Simulation summary

With r²SCAN on HSE06 geometries, we obtain for the (Ge_{La}–H_{i}) defect complex in hexagonal lanthanum oxide (charge +1, spin 1/2, about Cs symmetry, nucleus: La with 7 O at 2.34 to 2.66 Å, 3.45 Å from the atom with the most spin) (remark: this charge is never the stable one; the isotropic part lacks core polarization) an isotropic HFCC for lanthanum-139 of 15.4 MHz and a lanthanum-139 axial hyperfine parameter b (with A∥ = a + 2b) of 0.53 MHz.